Computed values

Task: estimate the HSE06 ΔSCF on r²SCAN+rVV10 geometries result for a C atom (in C8H19HfN2O2; bonded to 3 H and N; one of 2 alike) of the adsorbed product of the step O-Hf(NEtMe)3* + AcOH → O-Hf(NEtMe)2(OAc)* + HNEtMe (earlier: Hf(NEtMe)4 binds at O-H and loses NEtMe as HNEtMe) on α-cristobalite SiO2(101) surface with 4.9 single silanol groups per nm² (coverage = 0.61/nm2) (remark: not checked against measurements; the product may have lower forms).
Answer: core-level C 1s binding-energy shift (relative to C bonded to 3 H and N in gaseous Hf(NEtMe)4, a mean over 4 such atoms) -0.23 eV

Task: estimate the PBEsol ΔSCF on r²SCAN+rVV10 geometries result for a C atom (bonded to H and 2 C; one of 3 alike) of intact adsorbed pyridine on amorphous Al2O3 with 7.2 F per nm² (coverage 0.90 per nm²) (remark: not checked against measurements; one small patch, and a learned potential made the glass; the surface is metastable, as it has a lower form).
Answer: core-level C 1s binding-energy shift (relative to C bonded to H and 2 C in gaseous pyridine, a mean over 3 such atoms) 1.18 eV

Q: What does r²SCAN ΔSCF on r²SCAN+rVV10 geometries give for a C atom (bonded to H, 2 C and Zr; one of 5 alike) of intact adsorbed ZrCp(NMe2)3 on Rh(111) (clean surface) (coverage = 1.01/nm2) (remark: not checked against measurements; the hole is probably overscreened in this small cell; a charge-transfer final state, so the main line may lie higher)?
A: The core-level C 1s binding-energy shift (relative to C bonded to H, 2 C and Zr in gaseous ZrCp(NMe2)3, after adding the adsorbate-free surface's work function) is 0.37 eV.

Q: What does r²SCAN ΔSCF on r²SCAN+rVV10 geometries give for a C atom (in C4H10Ga; bonded to 3 H and C; one of 2 alike) of reacted GaEt3 (split into C4H10Ga (on Al) and C2H5 (on Al)) on bare Al(111) (coverage 0.91 per nm²) (remark: not checked against measurements; other products may be lower)?
A: The core-level C 1s binding-energy shift (relative to C bonded to 3 H and C in gaseous GaEt3, after adding the adsorbate-free surface's work function) is -1.55 eV, the initial-state part of the C 1s shift (relative to C bonded to 3 H and C in gaseous GaEt3, after adding the adsorbate-free surface's work function) is 0.31 eV and the final-state (screening) part of the C 1s shift (relative to C bonded to 3 H and C in gaseous GaEt3, after adding the adsorbate-free surface's work function) is -1.86 eV.

Q: What does PBEsol ΔSCF on r²SCAN+rVV10 geometries give for a C atom (in C2H8N, which has no bond to the surface; bonded to 3 H and N; one of 2 alike) of reacted HNMe2 (turned into C2H8N (with H from the slab, with no bond to the surface)) on zinc-blende ZnS(110) at 1 ML H2S (one per top Zn), a third of it split into SH and H (coverage = 0.82/nm2) (remark: not checked against measurements; the surface is metastable, as it has a lower form; other products may be lower)?
A: The core-level C 1s binding-energy shift (relative to C bonded to 3 H and N in gaseous HNMe2) is 0.07 eV.

Q: What does r²SCAN ΔSCF on r²SCAN+rVV10 geometries give for a C atom (in C12H29N3Ta; bonded to 2 H, N and C; one of 4 alike) of the adsorbed product of the step O-H* + Ta(NtBu)(NEt2)3 → O-Ta(NtBu)(NEt2)2* + HNEt2 on hydroxylated monoclinic ZrO2(001), with 7.5 bridging OH per nm² (coverage 0.93 per nm²) (remark: not checked against measurements; the product may have lower forms)?
A: The core-level C 1s binding-energy shift (relative to C bonded to 2 H, N and C in gaseous Ta(NtBu)(NEt2)3, a mean over 6 such atoms) is -0.63 eV, the initial-state part of the C 1s shift (relative to C bonded to 2 H, N and C in gaseous Ta(NtBu)(NEt2)3, a mean over 6 such atoms) is 0.22 eV and the final-state (screening) part of the C 1s shift (relative to C bonded to 2 H, N and C in gaseous Ta(NtBu)(NEt2)3, a mean over 6 such atoms) is -0.85 eV.

Task: estimate the r²SCAN ΔSCF on r²SCAN+rVV10 geometries result for a C atom (bonded to 3 H and N, and to Hf of the surface) of intact adsorbed ZrCp(NMe2)3 on bare, unpassivated (-111) surface of the monoclinic polymorph of HfO2 (coverage = 0.76/nm2) (remark: not checked against measurements).
Answer: core-level C 1s binding-energy shift (relative to C bonded to 3 H and N in gaseous ZrCp(NMe2)3) 0.14 eV, initial-state part of the C 1s shift (relative to C bonded to 3 H and N in gaseous ZrCp(NMe2)3) 1.54 eV and final-state (screening) part of the C 1s shift (relative to C bonded to 3 H and N in gaseous ZrCp(NMe2)3) -1.40 eV

Q: What does r²SCAN ΔSCF on r²SCAN+rVV10 geometries give for a C atom (bonded to 3 H and N; one of 8 alike) of intact adsorbed Zr(NMe2)4 on clean TiN(100) surface (coverage = 0.86/nm2) (remark: not checked against measurements; the hole is probably overscreened in this small cell)?
A: The core-level C 1s binding-energy shift (relative to C bonded to 3 H and N in gaseous Zr(NMe2)4, a mean over 8 such atoms, after adding the adsorbate-free surface's work function) is -1.52 eV and the final-state (screening) part of the C 1s shift (relative to C bonded to 3 H and N in gaseous Zr(NMe2)4, a mean over 8 such atoms, after adding the adsorbate-free surface's work function) is -1.92 eV.